Simulation summary

Calculations on the reaction PCl3(g) → PCl2* + Cl* (dissociative adsorption) at the two atoms of one dimer (bare Si and bare Si) on otherwise passivated Si(001)-(2×1):Cl surface (lateral cell size 2.36 nm²) with r2SCAN+rVV10 yield a P–Si interatomic distance for the new bond in the product structure of 2.33 angstrom and a Cl–Si interatomic distance for the new bond in the product structure of 2.06 angstrom.